First-principles data

Compound	Symmetry	System	Theory	Remark	Substitution energy [eV]
Hf4ZrS5Se5	Cm	As_{Se} center (site 5 of 5), 1 in 10	r2SCAN+D3(BJ)-ATM+SOC	doubtful: it includes the strain energy of another functional's geometry	2.39